Computed values

According to LDA, monoclinic Cl in P21/c has a computed band gap Eg of 1.67 eV.

At the DD-PBE0 level, InAlN2 in P3m1 (+1% biaxial strain in the (11-20) plane) shows a computed band gap Eg of 1.91 eV. Measurements on Al0.5In0.5N (alloy, wurtzite, P63mc) find an optical gap of 2.56 eV (film, sputtered on sapphire, degenerate n-type 10^20-10^21 cm-3, Burstein-Moss shifted).

According to HSE06, In2AlN3 in I-4m2 (-0.75% biaxial strain in the (001) plane) has a computed band gap Eg of 1.55 eV.

At the HSE06 level, cubic AgBaBiSr in F-43m (+4.5% (111) biaxial strain) shows a computed band gap Eg of 0.21 eV.

According to GW (G₀W₀@PBEsol), orthorhombic AuHS in Aem2 (remark: doubtful: the step to a band edge, which was taken from another method's bands, may not hold here) has a computed band gap Eg of 2.56 eV.

According to PBEsol, tetragonal Ag3CaGa in I4mm (using the BaAg3Ga cell parameters) has a computed band gap Eg of 0.00 eV.

At the HSE03 level, hexagonal C2GeMo4Sb in P-6m2 shows a computed band gap Eg of 0.00 eV.

At the r2SCAN level, Pb3SnSe4 in R-3m shows a computed band gap Eg of 0.36 eV.